First-principles data

We ran SevenNet-l3i5 (machine-learned potential) on ordered InGa₀.₅Al₀.₅O₃ (Cm, No. 8) (-1.2% (100) biaxial strain) and found that its strain-induced change in total energy is 1.923 meV per atom and its direction-averaged in-plane stress σip (positive for tension) is -2.106 GPa.